Computed values

With HSE06 on r2SCAN geometries, we obtain for an O atom (bonded to 3 In and 1 Ga; 3.29 Å from the defect) at interstitial H (charge -1; as a hydroxyl; nearest metals Ga at 2.3 Å, In at 2.6 Å, Ga at 2.7 Å, In at 3.0 Å and Ga at 3.5 Å) in non-crystalline In-Ga oxide of metal composition In:Ga = 2:1 (remark: such values missed their lab check; a learned potential made the glass; it may ionize in a larger cell; metals trap two of the electrons, and in HSE06 such forms are almost never as stable as charge +1; includes a lasting rearrangement of the glass) a ¹⁷O NMR quadrupolar coupling parameter C_Q of 3.22 MHz.
Calculations on the step along [011] on the Al-ended (100) surface of NiAl [Pm-3m] (unreconstructed, one layer high, from the vicinal (2 -1 1) surface with terraces 4.0 Å wide, lowest-energy edge termination in PBEsol at midway chemical potentials, whose least coordinated atom is Al with 6 neighbours, stoichiometric, for the Al atom with 13 neighbours within 2.98 Å) with PBEsol yield an outward displacement from the bulk position normal to the vicinal surface of -0.02 angstrom and a mean bond-length relaxation (d − d_bulk)/d_bulk of -0.5 %.
With r2SCAN+rVV10//rev-vdW-DF2, we obtain for the reaction MoO2F2(g) + SiH(CH3)3(g) → Mo(s) + SiF2(g) + 2 CO(g) + 7/2 H2(g) + CH3(g) (remark: this method missed its lab check, putting depositions too far uphill) a ΔE_elec of reaction of 7.13 eV, a ΔG_rxn (200 °C, each gas at 1 bar) of 2.84 eV, a ΔG_rxn (300 °C, each gas at 1 bar) of 2.11 eV and a ΔG_rxn (400 °C, each gas at 1 bar) of 1.38 eV.
Calculations on ruthenium diffusing interstitially in W2C (tungsten hemicarbide) [P-31m] with r²SCAN yield a q_Bader(Ru) at the transition state of -0.37 e, a transition-state ruthenium magnetic moment of 0.0 μ_B, a relaxation volume at the saddle point of 14.9 Å³, a shortest Ru-C interatomic distance at the saddle point of 2.25 angstrom and a shortest Ru-W interatomic distance at the saddle point of 2.31 angstrom.
Calculations on the gas-phase dissociative electron attachment e⁻ + Ni(CO)(CNMe) → Ni(CO) + CNMe⁻ (as loosely held pieces) (CNMe: methyl isocyanide) with CCSD(T)//ωB97X-D3(BJ) (remark: not checked against measurements; some of this molecule's thresholds have a large triples correction) yield a thermochemical threshold at 0 K of 2.31 eV.
Calculations on gaseous InH2(OMe) (name: dihydrido(methoxo)indium) with PBE0-D3(BJ)//ωB97X-D3(BJ) (remark: not checked against measurements) yield an ionization energy without geometry relaxation of 9.46 eV, an adiabatic ionization potential of 8.60 eV, a vertical EA of 0.18 eV, an adiabatic electron affinity of 0.72 eV and a vertical detachment energy of the anion of 1.52 eV.
Calculations on adsorbed F atom on I-precovered Rh(111), I precoverage 4.0 × 10¹⁴ cm⁻² (supercell area of 1.01 nm²) with r2SCAN+rVV10//rev-vdW-DF2 (remark: the same calculation in rev-vdW-DF2 missed its lab check on clean surfaces; the slab's lower magnetic state isn't used) yield an adsorbate binding energy (negative = attractive) of -3.68 eV and a ΔΔE_ads vs. clean surface (positive = weaker binding) of 0.07 eV.
Calculations on an In atom (bonded to 5 O; 3.76 Å from the defect) at an O vacancy holding two H (charge 0; as two H on metals; the missing O was bonded to 4 In; nearest metals In at 2.0 Å, In at 2.1 Å, In at 2.9 Å, In at 3.2 Å and In at 3.6 Å) in amorphous In2O3 with r²SCAN (remark: not checked against measurements; a learned potential made the glass; the structure isn't a minimum in HSE06; with the core hole its sign may differ) yield an initial-state indium 1s core-electron binding energy minus its mean value in the film without defects of 0.18 eV and an initial-state ΔBE(In 1s) vs. the same atom without the defect of 0.12 eV.
Calculations on a (100) superlattice of rutile TiO2 and SiO2 (2 and 2 cation planes in turn, stress-free, space group Pmn21, the ideal rutile cell's axes) with LDA (remark: the same calculation in PBEsol on the r2SCAN+rVV10 structure missed its lab check) yield an electronic dielectric constant along a of 5.04, an ε∞ along b of 5.14 and a c-axis electronic dielectric constant of 6.55.
Calculations on SiF4 adsorbed on β-Si3N4(0001) with 6.0 F and 6.0 NH per nm² (coverage 0.67 per nm², intact) with r2SCAN+rVV10 yield a shortest nonbonded Si···F distance between adsorbate Si and surface F of 3.05 angstrom and a largest-magnitude change in Si-F bond length on adsorption (signed) of 0.010 angstrom.
With transition-state theory on rev-vdW-DF2//r2SCAN+rVV10, we obtain for HfCl4 adsorbed on a full inhibitor layer of 1-octanethiol (bound by OctSH → C8H17S* + ½ H2; 6.1 per nm²), less one molecule per cell, on pristine Cu(111) (A = 1.48 nm², P = 10 Pa) (remark: not checked against measurements; with estimated vibrations) a log10 of the equilibrium fractional coverage by the intact molecule at 250 °C, ignoring reactions of -8.6.
With r²SCAN, we obtain for an O atom (bonded to 2 In and 2 Zn; 3.82 Å from the defect) at interstitial H (charge -1; as a hydroxyl; nearest metals Zn at 2.3 Å, Zn at 2.4 Å, In at 2.7 Å, Zn at 2.7 Å and Zn at 2.8 Å) in amorphous In-Zn oxide (In:Zn = 1:3) (remark: not checked against measurements; a learned potential made the glass; it may ionize in a larger cell; metals trap two of the electrons, and in HSE06 such forms are almost never as stable as charge +1; without the cell's charged background, about 0.2 eV higher per unit of positive charge; with the core hole its sign may differ) an initial-state oxygen 1s core-electron binding energy minus its mean value in the film without defects of -0.04 eV and an initial-state ΔBE(O 1s) vs. the same atom without the defect of -0.02 eV.
With PBE0-D3(BJ)//ωB97X-D3(BJ), we obtain for the gas-phase dissociative electron attachment e⁻ + Ru(OMe)2 → Ru(OMe) + OCH3⁻ (remark: not checked against measurements) a thermochemical threshold at 0 K of 2.00 eV.
Calculations on the gas-phase dissociative electron attachment e⁻ + POCl2 → PCl2⁻ + O with ωB97M-V//ωB97X-D3(BJ) (remark: not checked against measurements) yield a thermochemical threshold at 0 K of 3.16 eV.
With binary-encounter-Bethe (BEB) theory on Hartree-Fock orbitals with an ωB97M-V threshold, we obtain for gaseous BH2(CF3) (name: (trifluoromethyl)borane) (remark: not checked against measurements) a total EI cross section (15 eV) of 0.123 Å², a total EI cross section (20 eV) of 0.831 Å², a total EI cross section (30 eV) of 2.86 Å², a total EI cross section (50 eV) of 5.16 Å², a total EI cross section (70 eV) of 6.10 Å² and a total EI cross section (100 eV) of 6.49 Å².
With r2SCAN+rVV10, we obtain for Br2 adsorbed on Si(100)-(2×1), with one Cl on each dimer atom (coverage 0.85 per nm², intact) (remark: not checked against measurements) an electronic adsorption energy ΔE_ads, exothermic negative of -0.21 eV.
Calculations on an O vacancy near the interface of SiO2 on Si3N4 (4.1 Å into the amorphous SiO2 from interface 2, at a site bonded to 2 Si) with TASK (remark: one site in one model; not converged with the cell's size; the same calculation in HSE06 missed its lab check) yield a Fermi level above the amorphous Si3N4 VBM at which charge states +2 and +1 have equal formation energy of 0.69 eV and a Fermi level above the amorphous Si3N4 VBM at which charge states +1 and -1 have equal formation energy of 1.43 eV.
Calculations on one added water molecule (whole or as two hydroxyls) in amorphous In-Zn oxide (In:Zn = 1:2) (at a site beside a void where it rests at charge 0 as two hydroxyls, with O bonded to Zn at 2.02 Å, In at 2.15 Å, In at 2.26 Å, and O bonded to Zn at 2.01 Å, Zn at 2.04 Å, In at 2.16 Å) with HSE06 (remark: a learned potential made the glass; not checked against measurements, and a related check on crystals missed; one site in one model) yield an energy of the dissociated state (two OH groups) relative to the molecular state of -0.67 eV.
With PBEsol, we obtain for Be on Zn's site in wurtzite ZnO [P63mc] (neutral) a distance between Be and its nearest O neighbour of 1.70 angstrom, a Be–O stretching force constant for the nearest O atom of 3.1 eV/Å², an interatomic distance r between Be and its 2nd–4th closest O atoms of 1.72 angstrom and a Be–O stretching force constant for the 2nd to 4th nearest O atoms of 2.1 eV/Å².
Calculations on a short-circuited Au(111)/Hf0.5Zr0.5O2(111)/Au(111) capacitor with the film in the ferroelectric Pca2_1 phase (6 cation planes thick, ordered alloy, fcc Au strained to fit the film, abrupt single-domain model, polarization counted from cubic fluorite, at the interface that the polarization points away from) with r2SCAN+rVV10 (remark: not checked against measurements; the electrode is strained by up to 7.2%; an electrode reconstructed) yield a film–electrode spacing, measured from the outermost cations to the first electrode plane of 3.46 angstrom, a rumpling of the electrode's first atomic plane of 1.64 angstrom, an area-normalized Bader charge of the adjacent half-electrode of 0.65 e/nm², an average Bader charge of the film's outermost O atoms of -1.26 e and a maximum height of the film's O atoms above its outermost cation plane of 1.15 angstrom.
With r²SCAN, we obtain for interstitial boron in CaF2 (calcium difluoride) [Fm-3m] (remark: the spin is unsure; a lower state may be missing) a B local moment for q = -1 (PAW sphere) of 0.64 μ_B and a B local moment for q = -3 (PAW sphere) of 0.65 μ_B.
With r2SCAN on rescaled PBEsol geometries, we obtain for a free-standing [100] NW (diameter 0.45 nm) of CoAl (cobalt monoaluminide) [Pm-3m] (4-atom Al2Co2 repeat unit) (remark: this method missed its lab check on elements' work functions) a work function of 4.17 eV.
With CCSD(T)//ωB97X-D3(BJ), we obtain for dissociative electron ionisation of an isolated LaF molecule (products: La, F⁺, 2 e⁻) (remark: not checked against measurements; includes a large, rough spin-orbit shift; spin-contaminated; an atom's spin-orbit lowering may be too small) a thermochemical threshold at 0 K of 23.94 eV.
With transition-state theory on HSE06-D3(BJ)//r2SCAN+rVV10, we obtain for thiophene adsorbed on a-Al2O3 with an OH site density of 7.2 sites/nm² (A = 1.11 nm², P = 10 Pa) (remark: not checked against measurements; includes a surface proton's move; one patch of a glass that a learned potential made; the slab has a lower form) a log10 of the equilibrium fractional coverage by the intact molecule at 250 °C, ignoring reactions of -4.2.